bare amorphous HfO2, reaction MoO2Cl2 → MoO2Cl* + Cl* at a full inhibitor layer of aniline (bound by aniline → C6H6N* + H*; 1.7 per nm²), 1.19 nm² cell, gas at 10 Pa | transition-state theory on HSE06-D3(BJ)//r2SCAN+rVV10 (remark: not checked against measurements; from a constrained structure, not a true saddle; in the adsorbed product the ligand only bridges to the surface; no saddle was found; one patch of a glass that a learned potential made; the product can fall back, so it assumes a further step that takes 1 s; with estimated vibrations) | log10 of the site-normalized net reaction rate in s⁻¹ at 250 °C, with competing channels neglected -4.2 | log10 of the site-normalized net reaction rate in s⁻¹ at 400 °C, with competing channels neglected -3.7 | log10 of the site-normalized net reaction rate in s⁻¹ at 550 °C, with competing channels neglected -5.3